First-principles data

r²SCAN+rVV10 run on 21.7 O per nm² adsorbed on fully H-capped Ge(111) (one H on every topmost Ge), 1.25 nm² surface cell (remark: a rebuilt layer, which a real surface needn't reach; from a provisional projection) finished: mean ICOHP of the intact back bonds to Ge before the modification (surface Ge bonded to 3 O of the added atoms) = -5.31 eV, mean ICOHP of the intact back bonds to Ge after the modification (surface Ge bonded to 3 O of the added atoms) = -5.62 eV